orthorhombic ordered Ge0.5Si0.5O2 [C2221, No. 20] was studied in r2SCAN, where its computed VBM–CBM gap equals 5.20 eV.

tetragonal TiVO4 [I-4m2, No. 119] (at a pressure of 8 GPa) was studied in PBE, where its magnetic moment per atom equals 0.16 Bohr magnetons per atom.

tetragonal TaRuCoAl [P4mm, No. 99] was studied in MACE-MPA-0 (machine-learned potential) (remark: without LO-TO splitting), where its highest phonon wavenumber at q = 0 (without LO–TO splitting) equals 338 cm-1.

Within PBEsol, SbB5N6 [P3m1] is found to have a density of states N(E) averaged over approximately EF ± 0.4 eV of 0.138 states/eV per atom.

tetragonal ordered Sn0.5Ge0.5O2 [P-421m, No. 113] was studied in SevenNet-0 (machine-learned potential), where its E_f equals -1.64 eV atom⁻¹.

rhombohedral NaLiClBr [R3m, No. 160] (at a pressure of 1.5 GPa) was studied in HSE06@PBE, where its computed direct gap Eg,dir equals 5.769 eV.

trigonal ordered In0.5Ga0.5N [P3m1, No. 156] (P3m1-ordered, unlike-pair fraction 25%) was studied in GFN1-xTB (tight binding), where its V/N equals 15.0 Å³/atom.

monoclinic BaCuB2O5 [C2, No. 5] (+4.5% biaxial strain parallel to (001)) was studied in PBE+D3, where its maximum spin magnetic moment on a single atom equals 0.696 μB.